DFT results

CoNiGeSi (space group Pmc2$_{1}$, orthorhombic), -3% [001] uniaxial strain; DFT (PBEsol); DOS near E$_{F}$ (about ±0.2 eV): 0.306 states/eV per atom; E(ε) − E(0): 3.288 meV per atom; σ (uniaxial, tension positive): -3.209 GPa
TaNbCN (space group Pmm2, orthorhombic); DFT (PBEsol); DOS near E$_{F}$ (about ±0.2 eV): 0.522 states/eV per atom; ⟨v$_{F}$⟩: 3.836 10⁵ m/s